| Formula | Symmetry | Method | Result |
|---|---|---|---|
| ZnMg2BaSi | No. 107 | r2SCAN | interband part of Im ε(ω) at a photon energy of 3 eV 12; interband part of Im ε(ω) at a photon energy of 5 eV 5.0 |
| Ga12Bi2Sr6O27 | No. 146 | r2SCAN | average QTAIM charge of Sr 1.67 e; average QTAIM charge of Bi 1.83 e; average QTAIM charge of Ga 1.91 e; average QTAIM charge of O -1.35 e |
| Ni2AmGeP | No. 107 | r2SCAN | cell volume per atom 15.5 Å^3/atom |
| TiY4O4Se4 | No. 12 | r2SCAN | C46 0.2 GPa |
| Rb2OsBr2Cl4 | Fmmm | r²SCAN+rVV10 | cell volume per atom 28.0 Å^3/atom |
| Li2CdSiS4 | I-4 | r2SCAN | cell volume per atom 20.9 Å^3/atom |
| Ca2Fe2Si5O15H | No. 2 | r²SCAN+U | density-of-states mass of conduction electrons 22 m_e; effective conduction band density of states (300 K) 2.7e+21 cm^-3; gap to the next-higher conduction band in the same spin channel 0.00 eV; hole DOS effective mass 17 m_e; N_V (300 K) 1.8e+21 cm^-3; energy separation to the next valence band of the same spin 0.04 eV |
| AuPd2Fe | No. 123 | r2SCAN | intraband plasma frequency 3.13 eV; root-mean-square Fermi velocity 4.27 ×10⁵ m/s; resistivity–mean free path product (ρλ) 22.7 ×10⁻¹⁶ Ω m²; smallest intraband plasma frequency 3.00 eV; maximum plasma frequency 3.39 eV; ρλ product along the best axis 18.5 ×10⁻¹⁶ Ω m² |
| TiMnO3 | No. 2 | r²SCAN+U | magnetization M 0.00 μB per atom |
| Y3PdIn2Al3 | P-62m | r2SCAN | cell volume per atom 21.9 Å^3/atom |
| Cs2CoF4 | I4/mmm | r²SCAN+U | formation energy -2.74 eV/atom |
| Mg8Ir2In | Cm | r2SCAN | electronic density of states N(E_F) with SO coupling 0.36 per eV per atom |